Simulation summary

Q: What does DFT (LDA) give for Ta2PdO6 [#136] (remark: doubtful: it includes the strain energy of another functional's geometry)?
A: The formation energy is -2.48 eV/atom.

Task: estimate the DFT (LDA) result for VZrSb [#139].
Answer: formation energy -0.49 eV/atom

Q: What does PET-OMat-S (machine-learned potential) give for Ni7Mn [#139]?
A: The formation energy is -0.06 eV/atom.

Q: What does DFT-PBEsol give for IrAg2Br6 [#225]?
A: The formation energy is -0.15 eV/atom.